r2SCAN+U+rVV10 shifted to the HSE06 gap run on tetragonal CsCoBr₄ (space group I4₁22, no. 98) finished: calculated absorption onset relative to the band gap = 0.02 eV, energy at which direct absorption first reaches 10 per micrometre = 2.32 eV, 589 nm absorption coefficient due to k-conserving transitions = 0.00 per μm, ideal solar conversion efficiency of a 0.5 micron thick PV cell without phonon-assisted absorption = 16.2 %
r2SCAN+rVV10 shifted to the HSE06 gap run on orthorhombic KLiPuSe₃ (space group Cmcm, no. 63) finished: calculated absorption onset relative to the band gap = 0.57 eV, energy at which direct absorption first reaches 10 per micrometre = 1.65 eV, 589 nm absorption coefficient due to k-conserving transitions = 20 per μm, ideal solar conversion efficiency of a 0.5 micron thick PV cell without phonon-assisted absorption = 17.9 %
r2SCAN shifted to the HSE06 gap run on trigonal AcMnIO₆ (space group P312, no. 149) finished: calculated absorption onset relative to the band gap = 0.69 eV, energy at which direct absorption first reaches 10 per micrometre = 4.76 eV, 589 nm absorption coefficient due to k-conserving transitions = 0.00 per μm, ideal solar conversion efficiency of a 0.5 micron thick PV cell without phonon-assisted absorption = 4.2 %
r2SCAN+U shifted to the HSE06 gap run on monoclinic Sr₃NbV₂O₉ (space group P2, no. 3) finished: calculated absorption onset relative to the band gap = 0.04 eV, energy at which direct absorption first reaches 10 per micrometre = 1.80 eV, 589 nm absorption coefficient due to k-conserving transitions = 43 per μm, ideal solar conversion efficiency of a 0.5 micron thick PV cell without phonon-assisted absorption = 27.2 %
r2SCAN shifted to the HSE06 gap + spin-orbit coupling run on orthorhombic CsKPtBi₂ (space group Pmma, no. 51) finished: calculated absorption onset relative to the band gap = 0.04 eV, energy at which direct absorption first reaches 10 per micrometre = 0.88 eV, 589 nm absorption coefficient due to k-conserving transitions = 28 per μm, ideal solar conversion efficiency of a 0.5 micron thick PV cell without phonon-assisted absorption = 17.0 %
r2SCAN+rVV10 shifted to the HSE06 gap run on C16H16N4O3 (space group P-1) finished: calculated absorption onset relative to the band gap = 0.01 eV, energy at which direct absorption first reaches 10 per micrometre = 2.73 eV, 589 nm absorption coefficient due to k-conserving transitions = 0.00 per μm, ideal solar conversion efficiency of a 0.5 micron thick PV cell without phonon-assisted absorption = 8.3 %
r2SCAN+rVV10 shifted to the HSE06 gap run on TlNpH2Br8 (space group P-1) finished: calculated absorption onset relative to the band gap = 0.06 eV, energy at which direct absorption first reaches 10 per micrometre = 2.34 eV, 589 nm absorption coefficient due to k-conserving transitions = 9.8 per μm, ideal solar conversion efficiency of a 0.5 micron thick PV cell without phonon-assisted absorption = 25.2 %
r2SCAN+rVV10 shifted to the HSE06 gap run on Er6NiI10 (space group P-1) (remark: 4f levels left out) finished: calculated absorption onset relative to the band gap = 0.16 eV, energy at which direct absorption first reaches 10 per micrometre = 1.37 eV, 589 nm absorption coefficient due to k-conserving transitions = 13 per μm, ideal solar conversion efficiency of a 0.5 micron thick PV cell without phonon-assisted absorption = 27.1 %
r2SCAN shifted to the HSE06 gap run on tetragonal Li₄SrN₂ (space group I4₁/amd, no. 141) finished: calculated absorption onset relative to the band gap = 0.27 eV, energy at which direct absorption first reaches 10 per micrometre = 2.75 eV, 589 nm absorption coefficient due to k-conserving transitions = 1.0 per μm, ideal solar conversion efficiency of a 0.5 micron thick PV cell without phonon-assisted absorption = 17.1 %
r2SCAN shifted to the HSE06 gap run on K4TlPu3O12 (space group Fmmm) finished: calculated absorption onset relative to the band gap = 0.24 eV, energy at which direct absorption first reaches 10 per micrometre = 2.61 eV, 589 nm absorption coefficient due to k-conserving transitions = 4.9 per μm, ideal solar conversion efficiency of a 0.5 micron thick PV cell without phonon-assisted absorption = 24.9 %
r2SCAN+U shifted to the HSE06 gap run on monoclinic Sr₃CoRuO₆ (space group C2/c, no. 15) finished: calculated absorption onset relative to the band gap = 0.10 eV, energy at which direct absorption first reaches 10 per micrometre = 3.85 eV, 589 nm absorption coefficient due to k-conserving transitions = 0.00 per μm, ideal solar conversion efficiency of a 0.5 micron thick PV cell without phonon-assisted absorption = 15.3 %
r2SCAN+rVV10 shifted to the HSE06 gap run on monoclinic RbInSb (space group C2/m, no. 12) finished: calculated absorption onset relative to the band gap = 0.28 eV, energy at which direct absorption first reaches 10 per micrometre = 1.65 eV, 589 nm absorption coefficient due to k-conserving transitions = 26 per μm, ideal solar conversion efficiency of a 0.5 micron thick PV cell without phonon-assisted absorption = 10.6 %
r2SCAN shifted to the HSE06 gap run on MgTiN2 (space group R-3m) finished: calculated absorption onset relative to the band gap = 1.27 eV, energy at which direct absorption first reaches 10 per micrometre = 2.78 eV, 589 nm absorption coefficient due to k-conserving transitions = 0.00 per μm, ideal solar conversion efficiency of a 0.5 micron thick PV cell without phonon-assisted absorption = 4.7 %
r2SCAN+rVV10 shifted to the HSE06 gap run on K2PbZn2S4 (space group C2/m) finished: calculated absorption onset relative to the band gap = 0.87 eV, energy at which direct absorption first reaches 10 per micrometre = 3.84 eV, 589 nm absorption coefficient due to k-conserving transitions = 0.00 per μm, ideal solar conversion efficiency of a 0.5 micron thick PV cell without phonon-assisted absorption = 3.3 %
r2SCAN+rVV10 shifted to the HSE06 gap run on rhombohedral Fr₃AuS₂ (space group R3̄c, no. 167) finished: calculated absorption onset relative to the band gap = 0.69 eV, energy at which direct absorption first reaches 10 per micrometre = 3.82 eV, 589 nm absorption coefficient due to k-conserving transitions = 0.00 per μm, ideal solar conversion efficiency of a 0.5 micron thick PV cell without phonon-assisted absorption = 2.3 %
r2SCAN+rVV10 shifted to the HSE06 gap run on orthorhombic CsCe₂CuSeS₃ (space group Cmcm, no. 63) finished: calculated absorption onset relative to the band gap = 0.48 eV, energy at which direct absorption first reaches 10 per micrometre = 3.92 eV, 589 nm absorption coefficient due to k-conserving transitions = 0.00 per μm, ideal solar conversion efficiency of a 0.5 micron thick PV cell without phonon-assisted absorption = 9.8 %
r2SCAN shifted to the HSE06 gap run on monoclinic TaVCo₂Ge₂ (space group Pm, no. 6) finished: calculated absorption onset relative to the band gap = 0.49 eV, energy at which direct absorption first reaches 10 per micrometre = 2.27 eV, 589 nm absorption coefficient due to k-conserving transitions = 1.9 per μm, ideal solar conversion efficiency of a 0.5 micron thick PV cell without phonon-assisted absorption = 17.1 %
r2SCAN+rVV10 shifted to the HSE06 gap run on orthorhombic Ca₂MgBi₂ (space group Ibam, no. 72) finished: calculated absorption onset relative to the band gap = 0.34 eV, energy at which direct absorption first reaches 10 per micrometre = 2.12 eV, 589 nm absorption coefficient due to k-conserving transitions = 9.4 per μm, ideal solar conversion efficiency of a 0.5 micron thick PV cell without phonon-assisted absorption = 23.2 %
r2SCAN+rVV10 shifted to the HSE06 gap run on monoclinic Na₂Ca₃PaSe₆ (space group C2/m, no. 12) finished: calculated absorption onset relative to the band gap = 0.09 eV, energy at which direct absorption first reaches 10 per micrometre = 4.35 eV, 589 nm absorption coefficient due to k-conserving transitions = 0.00 per μm, ideal solar conversion efficiency of a 0.5 micron thick PV cell without phonon-assisted absorption = 7.6 %
r2SCAN+rVV10 shifted to the HSE06 gap run on Cs8Bi2Te (space group Immm) finished: calculated absorption onset relative to the band gap = 0.45 eV, energy at which direct absorption first reaches 10 per micrometre = 1.95 eV, 589 nm absorption coefficient due to k-conserving transitions = 18 per μm, ideal solar conversion efficiency of a 0.5 micron thick PV cell without phonon-assisted absorption = 19.1 %
r2SCAN+U+rVV10 shifted to the HSE06 gap run on triclinic HgMoCl₆ (space group P1̄, no. 2) finished: calculated absorption onset relative to the band gap = 0.04 eV, energy at which direct absorption first reaches 10 per micrometre = 2.79 eV, 589 nm absorption coefficient due to k-conserving transitions = 1.1 per μm, ideal solar conversion efficiency of a 0.5 micron thick PV cell without phonon-assisted absorption = 22.0 %
r2SCAN+rVV10 shifted to the HSE06 gap run on triclinic C₁₁H₉N₅S (space group P1̄, no. 2) finished: calculated absorption onset relative to the band gap = 0.00 eV, energy at which direct absorption first reaches 10 per micrometre = 2.83 eV, 589 nm absorption coefficient due to k-conserving transitions = 0.00 per μm, ideal solar conversion efficiency of a 0.5 micron thick PV cell without phonon-assisted absorption = 10.0 %
r2SCAN shifted to the HSE06 gap run on monoclinic Pa₂H₄Te₃ (space group C2/m, no. 12) finished: calculated absorption onset relative to the band gap = 0.22 eV, energy at which direct absorption first reaches 10 per micrometre = 1.49 eV, 589 nm absorption coefficient due to k-conserving transitions = 41 per μm, ideal solar conversion efficiency of a 0.5 micron thick PV cell without phonon-assisted absorption = 25.9 %
r2SCAN+U shifted to the HSE06 gap run on monoclinic Co₂O(PO₄) (space group C2/c, no. 15) finished: calculated absorption onset relative to the band gap = 0.04 eV, energy at which direct absorption first reaches 10 per micrometre = 2.40 eV, 589 nm absorption coefficient due to k-conserving transitions = 0.00 per μm, ideal solar conversion efficiency of a 0.5 micron thick PV cell without phonon-assisted absorption = 15.6 %